crystal	symmetry	method	result
magnesium titanate	P$\bar{1}$	DFT-r2SCAN	square root of the per-axis mean-square displacement (MSD) of Mg at 298 K 0.092 angstrom; square root of the per-axis mean-square displacement (MSD) of Ti at 298 K 0.082 angstrom; square root of the per-axis mean-square displacement (MSD) of O at 298 K 0.097 angstrom
BaSnP$_{2}$Se$_{8}$	P$\bar{3}$	r²SCAN+rVV10	square root of the per-axis mean-square displacement (MSD) of Ba at 298 K 0.145 angstrom; square root of the per-axis mean-square displacement (MSD) of Sn at 298 K 0.109 angstrom; square root of the per-axis mean-square displacement (MSD) of P at 298 K 0.100 angstrom; square root of the per-axis mean-square displacement (MSD) of Se at 298 K 0.130 angstrom
SrBiO$_{2}$I	Cmcm	DFT-r2SCAN	square root of the per-axis mean-square displacement (MSD) of Sr at 298 K 0.100 angstrom; square root of the per-axis mean-square displacement (MSD) of Bi at 298 K 0.091 angstrom; square root of the per-axis mean-square displacement (MSD) of O at 298 K 0.102 angstrom; square root of the per-axis mean-square displacement (MSD) of I at 298 K 0.127 angstrom
Pd$_{5}$AgP	P4/mmm	DFT-r2SCAN	square root of the per-axis mean-square displacement (MSD) of Pd at 298 K 0.083 angstrom; square root of the per-axis mean-square displacement (MSD) of Ag at 298 K 0.082 angstrom; square root of the per-axis mean-square displacement (MSD) of P at 298 K 0.079 angstrom
Mn2FeCr3O8	R-3m	r²SCAN+U	square root of the per-axis mean-square displacement (MSD) of Mn at 298 K 0.073 angstrom; square root of the per-axis mean-square displacement (MSD) of Fe at 298 K 0.068 angstrom; square root of the per-axis mean-square displacement (MSD) of Cr at 298 K 0.060 angstrom; square root of the per-axis mean-square displacement (MSD) of O at 298 K 0.071 angstrom
Hf2Hg	I4/mmm	DFT-r2SCAN	square root of the per-axis mean-square displacement (MSD) of Hf at 298 K 0.079 angstrom; square root of the per-axis mean-square displacement (MSD) of Hg at 298 K 0.106 angstrom
BiAl2S4	P4/nnc, #126	DFT-r2SCAN	square root of the per-axis mean-square displacement (MSD) of Bi at 298 K 0.110 angstrom; square root of the per-axis mean-square displacement (MSD) of Al at 298 K 0.106 angstrom; square root of the per-axis mean-square displacement (MSD) of S at 298 K 0.109 angstrom
Ba$_{2}$ZnSe$_{3}$	Pnma	r²SCAN+rVV10	square root of the per-axis mean-square displacement (MSD) of Ba at 298 K 0.105 angstrom; square root of the per-axis mean-square displacement (MSD) of Zn at 298 K 0.110 angstrom; square root of the per-axis mean-square displacement (MSD) of Se at 298 K 0.102 angstrom